| Crystal | Case | Theory | Remark | Dopant–vacancy pair binding energy, adjacent Cu vacancy, positive if attractive [eV] | Migration energy for exchange with a neighbouring Cu vacancy [eV] |
|---|---|---|---|---|---|
| Cu-site V in amorphous Cu$_{50}$Zr$_{50}$ | mean of the per-site values | PBEsol on r2SCAN geometries | not checked against measurements; a learned potential made the glass; only 1 site gave a value; sites were chosen for an easy hop of the host's atom | -0.04 | 0.17 |